First-principles data

Q: What does HSE06 give for HgCd3S4 (P-43m)?
A: The calculated min. direct gap is 1.66 eV and the calculated band gap with SOC is 1.65 eV.